crystal  symmetry  system  theory  result
ordered GeS0.5Se0.5  R-3m, rhombohedral  -  PET-OMAD-S (machine-learned potential)  volume 20 Å³ per atom
ordered GaP0.4As0.4Sb0.2  R3m, rhombohedral  on the lattice of In5P2As2Sb  GGA-PBE  mean nearest-neighbor separation 2.622 Å; average Ga-site bond length (4 nearest neighbors) 2.681 Å